First-principles data

compound & space group & case & functional & remark & only stable charge [e] \\
\hline
Ge$_{4}$SSe$_{3}$ & P$\bar{1}$ & Mg replacing Ge, chemically ordered alloy, 2i lattice site, coordination shell of 1 S and 2 Se with mean radius 2.53 Å & DD-RSH-CAM & - & 0.00 \\
MgO$_{2}$Zn & Pmc2$_{1}$ & Cd replacing Zn, ordered alloy & HSE06 hybrid DFT & - & 0.00 \\
zinc-blende AlP & F-43m & interstitial Ar & DD-RSH-CAM & a lower state may be missing; this method missed its lab check & 0.00 \\
zinc-blende AsB & - & K in an interstitial position & DD-RSH-CAM & the carriers may be the host's own; a lower state may be missing; a further charge may be stable; this method missed its lab check & 1 \\
Al$_{3}$InP$_{4}$ & P$\bar{4}$3m & B replacing Al, ordered alloy & HSE06 hybrid DFT & - & 0.00 \\
Ga3AlP4 & P-43m & Y on Al's site, an ordered alloy & r²SCAN with HSE06 band edges & - & 0.00 \\
B$_{4}$C & Cm & Li in an interstitial position & DD-RSH-CAM & the carriers may be the host's own; a lower state may be missing; a further charge may be stable; this method missed its lab check & 1 \\
AlInP$_{2}$ & P$\bar{4}$m2 & La replacing Al & DD-RSH-CAM & - & 0.00 \\